[r²SCAN shifted to the HSE06 gap] Ca3Al2As4 (Pnnm): long-wavelength refractive index = 2.89, ε_∞ = 8.35, index of refraction at 589 nm = 3.28, long-wavelength birefringence = 0.072, birefringence at a wavelength of 589 nm = 0.225, optical absorption edge at 1 μm⁻¹ (direct transitions only) = 1.80 eV
[r²SCAN] CrSnSe2 (P1): centroid of the occupied Se 4p PDOS (E_VBM = 0) = -3.04 eV
[r²SCAN] Gd5Lu3O12 (I212121): effective mass of holes in the a direction = 4.4 mₑ, hole effective mass along the b axis = 5.5 mₑ, m_h* (∥ c) = 7.3 mₑ
[r²SCAN] La2YIn (I4/mmm): L* = 83, a* (CIELAB colour) = 0.00, CIELAB yellow-blue coordinate b* = 0.00, C*_ab = 1
[r²SCAN] YScIn2O6 (R3): effective mass of holes in the a–b plane = 3.1 mₑ, m_h* (∥ c) = 4.0 mₑ
[r²SCAN] TiRhCuGa (F-43m): ħω_p (intraband, unscreened) = 3.85 eV, lowest-energy plasmon = 14.93 eV, opaque-surface solar absorptance α_sol = 48 %, visible light transmittance of a 10 nm film = 24 %, average interband dielectric loss factor ε″ over the 800–2500 nm band = 17
[r²SCAN] LaGa2Ge2 (I4/mmm): minimum Ga–Ga interatomic distance = 2.49 Å, NN Ga–Ge separation = 2.62 Å, NN La–Ge separation = 3.33 Å
[r²SCAN] La2AuAl6Ge4 (R-3m): average Bader charge of La = 1.47 e, average Bader charge of Au = -4.04 e, average Bader charge of Al = 1.77 e, average Bader charge of Ge = -2.37 e
[r²SCAN] NiTi2S4 (C2/m): nickel site moment = 0.85 μB, titanium site moment = -0.33 μB
[r²SCAN] CuAg5 (C2/m): Cu 3d orbital occupancy per atom = 9.8, normalized first moment of the occupied Cu 3d projected density of states about E_F = -2.42 eV, Ag 4d orbital occupancy per atom = 9.9, normalized first moment of the occupied Ag 4d projected density of states about E_F = -4.85 eV
[r²SCAN] YMg5Ni2 (Immm): volume = 20 A^3/atom
[r²SCAN+rVV10] HgZr2I4 (C2/m): hole effective mass at 11° from the normal to the ab plane = 0.59 mₑ, hole effective mass along the b axis = 1.2 mₑ, hole eff. mass (11° from a) = 1.4 mₑ
[r²SCAN] HfTiPd2Cu2In2 (P-4m2): volume = 16 A^3/atom
[r²SCAN+U+rVV10] CsGeVI6 (C2): Curie point temperature = 19 K, magnetic transition temperature from mean-field theory (MFT) = 39 K, Weiss constant θ = 39 K, total magnon bandwidth W_mag = 15 meV
[r²SCAN] Pb4Pt2Sb2O13 (Imm2), 121Sb Mössbauer spectrum: isomer shift at Sb nuclei (InSb standard) = 7.55 mm/s, e²qQ for Sb = -2.62 mm/s, main component V_zz of the EFG tensor at Sb = 5.98 ×10²¹ V/m², η of the EFG at Sb = 0.25
[r²SCAN] K2AgCl2F2 (Cmce): NN Ag–F separation = 2.11 Å, NN Ag–Cl separation = 2.48 Å, NN K–F separation = 2.78 Å
[r²SCAN] Pd7Pt5 (C2/m): Drude plasma energy ħΩ_p = 5.94 eV, v_F,rms = 3.83 ×10⁵ m/s, ρλ = 6.01 ×10⁻¹⁶ Ω m², minimum plasma frequency = 4.81 eV, largest principal value of ω_p = 6.59 eV, resistivity scaling figure of merit ρλ for the best axis = 5.32 ×10⁻¹⁶ Ω m²
[HSE] YCd3P3 (P63/mmc): computed minimum direct band gap = 1.53 eV, computed E_g (with SOC) = 1.25 eV
[r²SCAN] Mo2FeNi (P4/mmm): L* = 83, a* (CIELAB colour) = 0.00, CIELAB yellow-blue coordinate b* = 0.00, C*_ab = 0.00
[r²SCAN] KSrBP2O8 (Cc): main component V_zz of the EFG tensor at K = 1.54 ×10²¹ V/m², η of the EFG at K = 0.70, K NQCC (absolute value) = 2.25 MHz, highest nuclear quadrupole resonance frequency of potassium = 1.21 MHz, main component V_zz of the EFG tensor at Sr = -7.52 ×10²¹ V/m², η of the EFG at Sr = 0.40
[r²SCAN shifted to the HSE06 gap] CsRbAl2F8 (R-3): n(E ⊥ c) at 589 nm = 1.36, index of refraction for c-polarized light (589 nm) = 1.35
[r²SCAN] orthorhombic CuSe: D_calc = 6.02 g/cc [lab value: CuSe (klockmannite, P63/mmc): density = 5.99 g/cm³ (natural mineral)]
[r²SCAN] Ni5Cu3 (Cmmm): formation enthalpy = 0.1 eV/atom
[r²SCAN+rVV10] LaYAsSe (R3m): La 5d orbital occupancy per atom = 2.1, La 4f orbital occupancy per atom = 0.2, normalized first moment of the occupied La 4f projected density of states about E_F = -2.43 eV, Y 4d orbital occupancy per atom = 2.0, As 4s orbital occupancy per atom = 1.5, normalized first moment of the occupied As 4s projected density of states about E_F = -10.99 eV
[r²SCAN] La3Ge4Si2 (C2/m): density of states at the Fermi level = 0.61 per eV per atom
[r²SCAN] Ca6AsP2N (P2_1/c): average Bader charge of Ca = 1.40 e, average Bader charge of As = -2.06 e, average Bader charge of P = -2.13 e, average Bader charge of N = -2.10 e
[r²SCAN] LaZnAsN (P6_3mc): imaginary part of the interband dielectric function at 3 eV = 0.09, imaginary part of the interband dielectric function at 5 eV = 12
[r²SCAN] MgRhIrSn (F-43m): density of states at the Fermi level = 0.44 per eV per atom
[r²SCAN] Cr2Ru (Fd-3m): stiffness coefficient c11 = 408 GPa, stiffness coefficient c12 = 208 GPa, stiffness coefficient c44 = 150 GPa
[r²SCAN] BaIrZn2Sn (P4/mmm): imaginary part of the interband dielectric function at 3 eV = 16, imaginary part of the interband dielectric function at 5 eV = 6.4
[r²SCAN+rVV10] NaSrSb (P-62m): incompressibility = 33 GPa
[r²SCAN] Hf4MnPd (P4/mmm): width of the hyperbolic frequency range = 0.00 eV, average interband dielectric loss factor ε″ over the 800–2500 nm band = 37